## calcium cerium plutonium nitride Ca2CePuN4 (P2/m)
r²SCAN results
magnitude of the Pu spin magnetic moment with spin-orbit coupling: 3.46 Bohr magnetons
total spin magnetization with SOC: 3.84 μB per formula unit

## rubidium potassium neptunium fluoride RbKNpF6 (P-31c)
r²SCAN results
magnitude of the Np spin magnetic moment with spin-orbit coupling: 2.45 Bohr magnetons

## sodium calcium lead chloride NaCa2PbCl8 (P2/m)
r2SCAN+rVV10 results
magnitude of the Pb spin magnetic moment with spin-orbit coupling: 0.17 Bohr magnetons

## YHf2Zn9 (R-3m)
r²SCAN results
magnitude of the Hf spin magnetic moment with spin-orbit coupling: 0.42 Bohr magnetons
total spin magnetization with SOC: 1.67 μB per formula unit

## Tl2UI4F2 (C2/m)
r2SCAN+U results
magnitude of the U spin magnetic moment with spin-orbit coupling: 1.48 Bohr magnetons
total spin magnetization with SOC: 1.91 μB per formula unit

## uranium neptunium chloride UNpCl6 (R-3)
r2SCAN+U results
magnitude of the U spin magnetic moment with spin-orbit coupling: 2.62 Bohr magnetons
magnitude of the Np spin magnetic moment with spin-orbit coupling: 3.57 Bohr magnetons
total spin magnetization with SOC: 6.78 μB per formula unit

## potassium bismuth plutonium telluride K3BiPu2Te6 (C2/m)
r2SCAN+rVV10 results
magnitude of the Pu spin magnetic moment with spin-orbit coupling: 4.79 Bohr magnetons

## strontium uranium oxide SrUO3 (Pnma)
r2SCAN+U results
magnitude of the U spin magnetic moment with spin-orbit coupling: 1.56 Bohr magnetons
total spin magnetization with SOC: 1.90 μB per formula unit

## silver platinum chloride AgPtCl6 (C2/c)
r2SCAN+rVV10 results
magnitude of the Ag spin magnetic moment with spin-orbit coupling: 0.35 Bohr magnetons

## YCrSbO6 (P-31c)
r2SCAN+U results
magnitude of the Cr spin magnetic moment with spin-orbit coupling: 1.74 Bohr magnetons
total spin magnetization with SOC: 2.00 μB per formula unit

## NbFeNiIr (Pmmm)
r²SCAN results
magnitude of the Nb spin magnetic moment with spin-orbit coupling: 0.44 Bohr magnetons
magnitude of the Fe spin magnetic moment with spin-orbit coupling: 2.46 Bohr magnetons
total spin magnetization with SOC: 1.85 μB per formula unit

## rubidium uranium fluoride RbUF5 (P2_1/c)
r2SCAN+U results
magnitude of the U spin magnetic moment with spin-orbit coupling: 1.56 Bohr magnetons
total spin magnetization with SOC: 1.90 μB per formula unit